formula & symmetry & case & method & computed E$_{P}$ at the smallest direct gap [eV] \\
\hline
Rb2CuP & Cmcm & gap: HSE06, wavelength: 589, thickness: 500 & r2SCAN+rVV10 & 0.30 \\